Calculated properties

| formula | space group | system | theory | total magnetization of the cell [μB] | largest local spin magnetic moment μ_spin [μB] |
|---|---|---|---|---|---|
| CdSbS₂Br | C2/m, No. 12 | Si atom occupying a Sb lattice site (Si_Sb), 16.7% Si doping | PBEsol | 1 | 0.201 |